Calculated properties

Compound; Symmetry; Case; Method; Distance between the Al-As neighbours that the load stretches most (at 17.5% shear strain) [Å]; Distance between the Al-As neighbours that the load stretches most (at 21% shear strain) [Å]; Distance between the Al-As neighbours that the load stretches most (at 24.5% shear strain) [Å]; Distance between the Al-As neighbours that the load stretches most (at 28% shear strain) [Å]; Distance between the Al-As neighbours that the load stretches most (at 31.5% shear strain) [Å]; Distance between the Al-As neighbours that the load stretches most (at 35% shear strain) [Å]
AlAs; F-43m; fully relaxed (110)[1-10] shear deformation; r²SCAN; 2.468; 2.472; 2.476; 2.481; 2.487; 2.493